Simulation summary

We ran PBEsol on strontium hafnium oxide (R3m) and found that its atomic volume is 13.8 Å^3/atom.
When Ti4Cr2AlSn (R-3m) is calculated with optB86b-vdW, the DOS within ~0.2 eV of E_F is 0.513 states/eV per atom.
We ran SCAN on MnFeNi (Cm) and found that its magnetic moment per atom is 0.00 Bohr magnetons per atom.
We ran LDA on ordered CaS0.5Te0.5 (P-6m2) and found that its calculated energy gap is 2.00 eV.